MoBr3 (P63/mcm), at 600 K by r2SCAN+U+rVV10 -> lattice thermal conductivity 1.7 W/(m K), isotopically pure lattice thermal conductivity 1.7 W/(m K), lattice thermal conductivity in 100 nm grains 1.4 W/(m K), lattice thermal diffusivity 1.2 mm²/s, isochoric heat capacity 1.37 MJ/(m³ K), heat capacity weighted anharmonic linewidth percent of frequency 3.8
SnV3O8 (Cm) by r2SCAN+U -> energy above hull 75 meV/atom, density 4.54 g/cm³, formation energy with spin-orbit coupling -2.263 eV/atom
orthorhombic BiTaO4 (Pnc2, orthorhombic) by r2SCAN (remark: signs depend on the cell's orientation) -> ions' part of the Pockels coefficient (r51) 9.57 pm/V, ions' part of the Pockels coefficient (r33) 6.29 pm/V, ions' part of the Pockels coefficient (r23) 4.93 pm/V, ions' part of the Pockels coefficient (r13) 4.38 pm/V, ions' part of the Pockels coefficient (r42) 3.64 pm/V
hexagonal Na6CoS4 (P6_3mc, hexagonal) by r2SCAN -> highest phonon frequency 329 cm-1, highest longitudinal phonon frequency at gamma 329 cm-1, mean phonon frequency 176 cm-1, Debye temperature of the mean phonon frequency 337 K, widest phonon gap 23 cm-1, zero point energy 32.7 meV/atom